DFT results

With WC, we obtain for a neutral Au-on-Pd antisite in PdAu2Ag5 (space group Pbam) (32-atom cell) a N(E) within ~0.4 eV of E<sub>F</sub> of 0.291 states/eV per atom.

With r²SCAN+D3(BJ), we obtain for the (001) surface of CaLaSi2 (space group Cmcm) (6.6 Å film) a N(E) within ~0.2 eV of E<sub>F</sub> of 0.379 states/eV per atom.

Calculations on the (11-20) surface plane of Pb<sub>3</sub>MgS<sub>2</sub>Se<sub>2</sub> (space group R3m) (8.2 Å thin film) with PBEsol yield a calculated energy gap of 1.5 eV.

Calculations on a neutral In vacancy (site 2 of 3) in PdIn6 (space group P4/mmm) (28-atom cell, Pd-rich) with PBEsol (remark: doubtful) yield a formation enthalpy of 0.3 eV.

Calculations on a Zn dopant on an Ag site in Sn<sub>3</sub>AgAu<sub>3</sub> (space group R-3) (1 in every 4 substituted) with r2SCAN yield an a-axis length of 8.070 Å, a unit-cell parameter c of 17.46 Å, an average distance from the dopant site to its 12 nearest neighbors of 3.067 Å and a volumetric strain based on volume per atom of -0.764 %.

With HISS, we obtain for a (001)-oriented surface of clinopyroxene NaScGe₂O₆ (10.7 Å film) an electron affinity (EA) of 3.3 eV.

Calculations on Sn substituting for Sb in K4Cu2SbBi (space group Amm2) (1 in 4) with PBEsol+D3(BJ) yield a calculated largest E<sub>g</sub> near the Fermi energy of 0.231 eV and a calculated energy gap between occupied and unoccupied states of 0.000 eV.

Calculations on the (110) surface plane of Al<sub>3</sub>Rh<sub>2</sub>Ir (space group P4/mmm) (8.4 Å thin film) with r2SCAN yield a mean nearest-neighbor separation of 2.533 Å, a height difference between the highest and lowest nuclei in the film of 6.491 Å and a min. internuclear distance of 2.491 Å.

With HSE06, we obtain for the (11-20) surface plane of ScSe (space group P-6m2) (12.6 Å thin film) a calculated energy gap of 0.0 eV.

With r2SCAN, we obtain for a neutral Ga-on-Cu antisite in CuGaSn2O6 (space group R3) (40-atom cell) an average outward displacement of the defect's nearest neighbors of -0.266 Å and a maximum change in position of a host atom of 0.669 Å.

With PBEsol, we obtain for ordered Sn<sub>0.75</sub>Si<sub>0.25</sub>O<sub>2</sub> (space group Immm) an average volume per atom of 11 Å³/atom.

With PET-OMAD-S (machine-learned potential), we obtain for Ge<sub>23</sub>Se (space group P1) (dopants far apart) (remark: doubtful: the cells may differ in a second way, such as a distortion that only some of them made, so their differences needn't come from the stated change) a pair interaction energy (negative = attractive) of 0.016 eV.

With r2SCAN, we obtain for a Mo dopant on a Mn site (next to 4 Co and 4 Mn) in inverse Heusler GaCoMn<sub>2</sub> (space group F-43m) (1 in every 16 substituted) (remark: doubtful) a substitutional energy of 0.7 eV.

With LDA, we obtain for ordered InSe<sub>0.5</sub>S<sub>0.5</sub> (space group Pmn2<sub>1</sub>) a calculated energy gap of 0.5 eV.

With HSEsol, we obtain for the (110) surface plane of Cu<sub>8</sub>Ti (space group I4/mmm) (10.9 Å thin film) (remark: doubtful: it includes the strain energy of another functional's geometry) a surface formation energy of 1.5 J m⁻².

Calculations on a 2D slab of PbMgBr<sub>4</sub> (space group P2/m) (1 monolayer) with r²SCAN+D3(BJ) yield an E<sub>f</sub> of -1.5 eV per atom.